- ZnSO4 (space group Pmn21): r²SCAN closest S–O contact distance 1.46 Å, closest Zn–O contact distance 2.02 Å
- CaYPt2 (space group Amm2): r²SCAN volume-normalized absorption cross section of a small nanosphere in water (400–700 nm) 14 μm²/μm³, volume-normalized absorption cross section of a small nanosphere in water (700–1350 nm) 6.9 μm²/μm³
- C12H20N2O (space group P21): r2SCAN+rVV10 EFG tensor eigenvalue Vzz for O 15.5 ×10²¹ V/m², asymmetry parameter η of the O EFG tensor 0.99, O NQCC (absolute value) 9.61 MHz, highest ν_NQR(O) 2.55 MHz
- Li2AgCuS2 (space group Ibam): r²SCAN closest Cu–S contact distance 2.17 Å, closest Li–S contact distance 2.42 Å, closest Ag–S contact distance 2.66 Å
- AgInGa6 (space group Pmm2): r²SCAN C11 80.1 GPa, C12 48.0 GPa, C13 52.7 GPa, C22 69.9 GPa, C23 54.7 GPa, C33 91.0 GPa
- Nb2Te2S (space group P21/m): r²SCAN Nb 4d electron count per atom (filled states) 4.3, centre of gravity of the occupied Nb 4d states with respect to the Fermi energy -2.57 eV, Te 5s electron count per atom (filled states) 1.7, centre of gravity of the occupied Te 5s states with respect to the Fermi energy -11.71 eV, Te 5p electron count per atom (filled states) 4.2, centre of gravity of the occupied Te 5p states with respect to the Fermi energy -3.41 eV
- potassium aurate (space group Pmmm): r²SCAN O NQCC (absolute value) 9.12 MHz, highest ν_NQR(O) 2.67 MHz
- ZnCrIrO6 (space group P42nm): r²SCAN total magnetic moment per atom 0.0 μ_B/atom
- Cu2SiSe3 (space group Cmc21): r2SCAN shifted to the HSE06 gap n (E ∥ a, λ = 589 nm) 3.36, refractive index at 589 nm for light polarized along b 3.27, refractive index along the c axis at 589 nm 3.60
- Rb2YGaBr6 (space group P21/c): r2SCAN+rVV10 closest Y–Br contact distance 2.78 Å, closest Ga–Br contact distance 3.02 Å, closest Rb–Br contact distance 3.40 Å
- TbYAg2Se4 (space group Cmm2): r²SCAN energy offset between the first and second valence bands 0.37 eV
- Zr4CuZn (space group P4/mmm): r²SCAN compression modulus 109 GPa